Simulation summary

Hf₀.₅Zr₀.₅O₂:Al (12.5 cat%) in the monoclinic P21/c phase with compensating V_O on 3.12% of sites, clamped to the polar phase's (111) plane at +2% biaxial strain, in its own lowest orientation, one quasi-random Hf14Zr14Al4O62 cell; r2SCAN+rVV10; Bader charge of Al (average) 2.59 e; Bader charge of Hf (average) 2.70 e; Bader charge of Zr (average) 2.67 e; Bader charge of O (average) -1.38 e
antipolar orthorhombic (Pbca) ZrO2 with Al on 6.25% of the cation sites and compensating vacancies on 1.56% of the O sites, clamped to the polar phase's (111) plane at -1% biaxial strain, in its own lowest orientation, one quasi-random Zr30Al2O63 cell; r2SCAN+rVV10; Bader charge of Al (average) 2.59 e; Bader charge of Zr (average) 2.69 e; Bader charge of O (average) -1.36 e